Computed values

Ca3MgSnTe5 (space group R-3m) was studied in r²SCAN+rVV10, where its density equals 4.87 g/cm^3, its energy above the convex hull of competing phases equals 21 meV/atom and its cohesive energy (E_coh) equals 3.84 eV per atom. AlCa₃LiAs₂Se₂ (space group P2/m, monoclinic) was studied in r²SCAN+rVV10, where its density equals 3.70 g/cm^3, its energy above the convex hull of competing phases equals -24 meV/atom and its cohesive energy (E_coh) equals 4.23 eV per atom. Within DFT-r2SCAN, Ba₉Pd₆N₂ (barium palladium nitride) (space group R3̄, rhombohedral) is found to have a density of 6.06 g/cm^3 and a cohesive energy (E_coh) of 3.63 eV per atom. Within DFT-r2SCAN, Ba₆HfO₈ (barium hafnium oxide) (space group Fm3̄m, cubic) is found to have a density of 6.02 g/cm^3, an energy above the convex hull of competing phases of 67 meV/atom and a cohesive energy (E_coh) of 5.76 eV per atom. Within DFT-r2SCAN, Pd8Al11 (space group P3m1) is found to have a density of 6.06 g/cm^3, an energy above the convex hull of competing phases of 117 meV/atom, a cohesive energy (E_coh) of 4.52 eV per atom and a density of states at the Fermi level of 0.27 per eV per atom. Within r²SCAN+rVV10, Hf₂Si₂SbTe (space group P4/nmm, tetragonal) is found to have a density of 8.80 g/cm^3, an energy above the convex hull of competing phases of 13 meV/atom, a cohesive energy (E_coh) of 5.40 eV per atom and a density of states at the Fermi level of 0.19 per eV per atom. Within DFT-r2SCAN, SrHfP2 (space group R-3m) is found to have a density of 6.00 g/cm^3, an energy above the convex hull of competing phases of -55 meV/atom, a cohesive energy (E_coh) of 5.16 eV per atom and a density of states at the Fermi level of 0.09 per eV per atom. Within DFT-r2SCAN, MgMnSc₄Se₈ (magnesium manganese scandium selenide) (space group F4̄3m, cubic) is found to have a density of 4.27 g/cm^3, an energy above the convex hull of competing phases of 0 meV/atom and a cohesive energy (E_coh) of 4.70 eV per atom.